DFT results

HSE06 predicts that rhombohedral Ba6Re2N6O in R-3, No. 148 (biaxial ε_∥ = -0.8%, (0001) plane) has a magnetization M of 0.00 μB/atom.

r²SCAN predicts that α-magnesium sesquicarbide (biaxial ε_∥ = -2%, (001) plane) has a conduction-band effective mass of 0.47 m₀.

r²SCAN predicts that Ta2WN3 in P3 (-1.5% biaxial strain in the (0001) plane) has a mean atomic volume of 11.0 A^3/atom.

r²SCAN predicts that hexagonal Ba3RhC3N3 in P63/m, No. 176 (uniaxial strain ∥ [11-20]: -1.6%) has a computed minimum direct energy gap of 1.196 eV.